First-principles data

Si2N2O (Cmc21), interstitial H, net spin 0 μB at charge +1 and 1 μB at charge 0 by r2SCAN (remark: a lower electronic state was found; one charge is never the lowest (negative U); one vibration describes it poorly; such values missed their lab check) → Huang-Rhys parameter for charge state +1, from the relaxed geometry of charge state 0 14, effective phonon frequency ħΩ for charge state +1 in the +1/0 configuration coordinate diagram 332 meV, effective phonon frequency ħΩ for charge state 0 in the +1/0 configuration coordinate diagram 60 meV
monoclinic hafnium dioxide (P2_1/c, No. 14), H_i-H_i associate, total spin moment of 1 μB in the -1 charge state and 0 μB in the -2 charge state, with a metastable structure in the -2 charge state by HISS (remark: one charge is never the lowest (negative U); the pair isn't bound at some charges; one vibration describes it poorly; such values missed their lab check) → Huang-Rhys parameter for charge state -1, from the relaxed geometry of charge state -2 27, effective phonon frequency ħΩ for charge state -1 in the -1/-2 configuration coordinate diagram 109 meV, Huang-Rhys parameter for charge state -2, from the relaxed geometry of charge state -1 57, effective phonon frequency ħΩ for charge state -2 in the -1/-2 configuration coordinate diagram 41 meV
beta-trisilicon tetranitride, B_Si-H_i associate, total spin moment of 1 μB in the -1 charge state and 0 μB in the -2 charge state, with a metastable structure in the -2 charge state by DD-r2SCAN (remark: one charge is never the lowest (negative U); it has rearranged away from the named sites; the pair isn't bound at some charges; one vibration describes it poorly; such values missed their lab check) → Huang-Rhys parameter for charge state -1, from the relaxed geometry of charge state -2 40, effective phonon frequency ħΩ for charge state -1 in the -1/-2 configuration coordinate diagram 55 meV, Huang-Rhys parameter for charge state -2, from the relaxed geometry of charge state -1 16, effective phonon frequency ħΩ for charge state -2 in the -1/-2 configuration coordinate diagram 106 meV, FWHM at 0 K of the luminescence from electron capture by a centre of charge -1 0.47 eV, photoluminescence linewidth at 0 K for recombination of a valence-band hole with the defect in charge state -2 0.65 eV
alpha-quartz SiO2 (P3221), Au on Si's site, net spin 0 μB at charge -1 and 1 μB at charge -2 by r2SCAN (remark: a lower electronic state was found; one vibration describes it poorly; such values missed their lab check) → Huang-Rhys parameter for charge state -1, from the relaxed geometry of charge state -2 74, effective phonon frequency ħΩ for charge state -1 in the -1/-2 configuration coordinate diagram 19 meV, Huang-Rhys parameter for charge state -2, from the relaxed geometry of charge state -1 100, effective phonon frequency ħΩ for charge state -2 in the -1/-2 configuration coordinate diagram 18 meV, photoluminescence linewidth at 0 K for recombination of a valence-band hole with the defect in charge state -2 0.49 eV